WC run on NbTe (niobium monotelluride) in P6_3/mmc, #194, +2% biaxial strain in the (11-20) plane finished: volume per atom = 23.3 Å^3/atom
r2SCAN run on In4GaAs3Sb2 in Imm2 finished: volume per atom = 24.3 Å^3/atom